DFT results

PBE gives Cr2MnB2 [P4/mbm] a formation energy from the elements of -0.44 eV/atom.